Simulation summary

We ran PBEsol on cubic cesium tin bromide in Pm-3m (external pressure of 0.5 GPa) and found that its computed direct band gap is 0.432 eV.

When GeSi2O6 in C2 (-2.4% (001) biaxial strain, out-of-plane dimension fixed) is calculated with RPBE, the computed E_g is 5.08 eV.

We ran MACE-MPA-0 (machine-learned potential) on SrHfCo2Ga10 in Pmmm and found that its V/N is 17.3 Å^3/atom.

When marcasite-type ruthenium diarsenide (+1.5% [010] uniaxial strain) is calculated with PBE, the directional harmonic mean hole mass ⟨1/m_h*⟩⁻¹ is 0.278 m_e, the strain energy per atom is 3.892 meV per atom and the uniaxial tensile stress (negative in compression) is 4.743 GPa.